Simulation summary

crystal & symmetry & system & theory & remark & result & measured \\
\hline
SnGeSb2Te5 & Cm & - & MACE-MPA-0 (machine-learned potential) & - & energy of formation -0.14 eV per atom & - \\
Bi3SbSe3Te3 & - & Br-for-Se substitution (next to 3 Bi) in a sheet, 1 in every 6 substituted & revPBE & doubtful & work function 4.25 eV & - \\
WMoS2Te2 & P-6m2 & Br-for-S substitution, at a (0001) biaxial strain of -1.6% (ordered structure's axes), site fraction 1/8 & LDA & doubtful: it includes the strain energy of another functional's geometry & substitution energy 0.94 eV & - \\
TiSiO4 & Cmmm & - & PBE & - & volume 9.4 Å³ per atom & - \\
NiTi2 & - & (111) film, about 10 Å thick & WC & - & density of states within about 0.2 eV of the Fermi level 1.792 states/eV per atom & - \\
PbS(10-10) & P63mc & 7.1 Å slab & PBE & - & surface energy 0.23 J/m² & - \\
Ta2AsP & P-6m2 & - & PBEsol & - & elastic constant C13 159.8 GPa; elastic constant C33 414.4 GPa; elastic constant C44 205.0 GPa; Poisson's ratio (Hill average) 0.241; longitudinal speed of sound in a polycrystal 5.550 km/s; transverse speed of sound in a polycrystal 3.240 km/s & - \\
alpha-quartz SiO2(0001) & - & 5.5 Å slab & BKS (force field) & - & surface energy 3.59 J/m² & SiO2 (quartz, P3121): mean surface energy = 0.78 J/m² (powder) \\
Heusler LiAg2In & - & Sn-for-Li substitution, 1 in every 8 substituted & PBEsol & - & density of states within about 0.4 eV of the Fermi level 0.278 states/eV per atom & - \\
MgZn3Si4O12 & C2 & - & PBEsol & doubtful: the cell and its end members may not have kept one structure & energy of mixing from MgSiO3 and ZnSiO3 in the C2/c structure -8.853 meV/atom & - \\
InSe & - & Si substituting for In in a sheet, 1 in 18 & HSE06 & - & computed widest gap near the Fermi level 1.711 eV; computed gap between filled and empty levels 0.000 eV; largest spin moment on one atom 0.039 μB & - \\
Bi2O2Se & Fmmm & - & PBEsol & - & lattice constant a 5.475 Å; lattice constant b 5.481 Å; lattice constant c 12.15 Å; density 9.633 g/cm³; mean distance to the nearest neighbour 2.503 Å; mean distance from Bi to its 4 nearest neighbours 2.314 Å & - \\
CuGaAsCl & Cc & - & PBE & - & bulk modulus 24 GPa & - \\
CaCo2As2 & I4/mmm & Cu-for-Co substitution, x_Cu = 10% & LDA & - & density of states within about 0.4 eV of the Fermi level 0.727 states/eV per atom; spin polarisation near the Fermi level -4.28 %; net spin moment of the cell 4.89 μB; largest spin moment on one atom 0.562 μB & - \\
Ta3NbC3 & Cm & - & r2SCAN & - & computed band gap 0.00 eV & - \\
MoS2 & - & Sb-for-Mo substitution in a sheet, 1 in every 12 substituted & PBE & - & work function 5.63 eV & - \\